| compound | symmetry | case | method | calculated band gap Eg [eV] | experimental value |
|---|---|---|---|---|---|
| K3Ag2AuAs2 | C2/m, no. 12 | -2.4% (001) biaxial strain | r²SCAN | 1.03 | - |
| 2H-AgAlO2 | - | +4.5% [0001]/[11-20] shear strain | HSE06 | 2.90 | unstrained AgAlO2 (orthorhombic β, Pna21): band gap 2.95 eV |
| Mg2PbZnTe4 | Pm, no. 6 | under uniaxial strain of +1.5% in the [100] direction | GW (G0W0 from PBEsol) | 1.18 | - |
| YFe | P6_3/mmc, no. 194 | - | rev-vdW-DF2+SOC | 0.00 | - |
| C5H5FIN | P21/m | - | r²SCAN-L | 2.09 | - |
| Nb2Pd | Fmmm, no. 69 | - | HISS | 0.00 | - |
| GaSb2Se | C2/m, no. 12 | initially C2/m | r²SCAN | 0.64 | - |
| ZrCoSi3 | Cmmm | - | HSE03 | 0.00 | - |
| Ge3PbC4 | Pm | - | GFN1-xTB (tight binding) | 0.00 | - |
| Au6Sn5 | C2/c | -0.75% biaxial strain in the (001) plane | r²SCAN | 0.00 | - |
| Hf3Cr2C2N3 | R3m | - | optB88-vdW | 0.00 | - |
| In2HfBr2I4 | C2/m, no. 12 | +1.5% (100) biaxial strain | LAK | 2.43 | - |